Simulation summary

Compound	Space group	Case	Functional	Remark	Result
NaLiZnO2	P3m1	-	DFT (r2SCAN)	-	lattice parameter a 3.272 angstrom; c 5.774 angstrom; ρ 3.948 g/cm³; mean nearest-neighbour (NN) spacing 2.043 angstrom; average distance between Zn and its 4 nearest neighbours 1.998 angstrom
Cu$_{2}$Nb$_{3}$	I4/mmm, No. 139	W$_{\mathrm{Nb}}$ (next to 2 Cu and 12 Nb), 1 in every 15 substituted	AM05	doubtful: it includes the strain energy of another functional's geometry	substitutional energy -0.11 eV
Y$_{2}$TeS	R3m, No. 160	-	hybrid DFT (HSE06)	-	near-Fermi-level density of states (DOS, window half-width ≈ 0.2 eV) 0.148 states/eV per atom
MoZrTi$_{2}$C$_{4}$	R3m, No. 160	-	HISS	-	near-Fermi-level density of states (DOS, window half-width ≈ 0.4 eV) 0.173 states/eV per atom